DFT-r2SCAN predicts that the (201̄) face of Ho₂Re₂C₃ (space group No. 12) has a vacuum work function of 2.73 eV.
DFT-r2SCAN gives the (10-11) surface of LaMg2P2 (space group P-3m1) a vacuum work function of 2.34 eV.
DFT-PBEsol gives the (110) face of Co₄Be₃B (space group No. 123) a vacuum work function of 5.06 eV.
DFT-r2SCAN gives the (010) face of Ba₂Ge₃ (space group No. 63) a vacuum work function of 1.91 eV.
r²SCAN+rVV10 gives the (113) face of ScPt₂In₂ (space group No. 59) a vacuum work function of 4.22 eV.
DFT-r2SCAN gives the (112̄2) face of Ta₂MnAl₃ (space group No. 194) a vacuum work function of 4.33 eV.
DFT-r2SCAN gives the (101̄) face of Sc₆SeS₅ (space group No. 12) a vacuum work function of 2.72 eV.
DFT-r2SCAN gives the (12-1) surface of Gd5Te7 (space group P-1) a vacuum work function of 3.77 eV.
DFT-r2SCAN gives the (102) face of CaNi₅Si₂ (space group No. 139) (NM calculation) a vacuum work function of 3.90 eV.
r²SCAN+rVV10 gives the (101̄4) face of CaGaSn (space group No. 194) a vacuum work function of 4.10 eV.
DFT-r2SCAN gives the (001) face of ZrTa₂C₂ (space group No. 71) a vacuum work function of 2.57 eV.
DFT-r2SCAN predicts that the (110) surface of epsilon-Ti2N (space group P42/mnm) has a vacuum work function of 3.59 eV.